DFT results

[r2SCAN+D4] (C6H8O4)(Br2) (space group #2): volume = 12.6 A^3/atom
[r2SCAN+rVV10] CrKS2 (space group #166): calculated density = 3.20 g cm⁻³, formation energy ΔE_cp relative to the most competing phases = -67 meV/atom, atomization energy per atom = 3.99 eV atom⁻¹
[LDA] Fe(CN)2 (space group P-31m): computed energy gap = 0.00 eV
[PBE] F6NaV (space group #225): computed energy gap = 3.20 eV
[r2SCAN] matlockite-type BaClF: formation energy = -3.64 eV atom⁻¹
[r2SCAN+U] CuF6MnRb (space group #2): formation energy = -2.50 eV atom⁻¹
[r2SCAN] KLaNb2O7 (space group #38): calculated density = 4.73 g cm⁻³, formation energy ΔE_cp relative to the most competing phases = 46 meV/atom, atomization energy per atom = 6.50 eV atom⁻¹
[PBE] CuSiTi (space group #129): formation energy = -0.54 eV atom⁻¹
[r2SCAN+U] BKNiO3 (space group #198): bulk modulus B = 68 GPa
[HSE06] rhombohedral FHoO (remark: 4f levels left out): computed energy gap = 6.80 eV
[PBE] CsI4Tl (space group #82): computed minimum vertical gap between the valence and conduction bands = 1.75 eV
[HSE06] Ag3BaP3Ra2 (space group #189): computed minimum vertical gap between the valence and conduction bands = 1.12 eV